Computed values

Formula, Space group, System, Functional, Result
sapphire (Al2O3), -, "(C(O) + Cu(i)) complex, charge +1, spin 1, about C1 symmetry, nucleus: Al with 5 O at 1.83 to 2.03 Å and 1 C at 2.11 Å, 2.11 Å from the atom with the most spin", PBEsol on HSE06 geometries, quadrupole coupling constant C_Q(²⁷Al) -4.37 MHz; integrated spin magnetization in the atom's Voronoi volume 0.057 electrons
wurtzite AlN, P63mc, "interstitial N next to interstitial N, charge +1, spin 1/2, about C1 symmetry, nucleus: Al with 4 N at 1.85 to 1.88 Å, 2.91 Å from the atom with the most spin", DFT-HSE06, quadrupole coupling constant C_Q(²⁷Al) -4.27 MHz; EFG asymmetry parameter η 0.81; integrated spin magnetization in the atom's Voronoi volume 0.009 electrons; l = 0 projected spin population in the atom's PAW sphere 0.002 electrons; net p-electron spin within the atom's projector augmented-wave sphere 0.004 electrons; N_d↑ − N_d↓ in the atom's PAW sphere 0.001 electrons